First-principles data

Within r²SCAN, a Zn atom (bonded to 4 O; 3.77 Å from the defect) at interstitial H (charge -1; as H on metal; nearest metals Ga at 1.6 Å, In at 2.1 Å, Zn at 2.6 Å, Zn at 3.2 Å and Zn at 3.3 Å) in amorphous InGaZnO$_{4}$ cooled from the melt at 3 K/ps (remark: such values missed their lab check; a learned potential made the glass; usually not the lowest form at this charge; includes a lasting rearrangement of the glass) is found to have a ⁶⁷Zn quadrupolar coupling constant C_Q of 31.2 MHz and a quadrupole asymmetry parameter η of 0.33.